DFT results

SevenNet-0 (machine-learned potential) gives Sn2GePb (P-6m2, no. 187) ((10-10)-plane biaxial strain: +0.8%) a strain energy of 0.409 meV atom⁻¹ and a mean in-plane stress σ∥ (positive = tensile) of 0.229 GPa.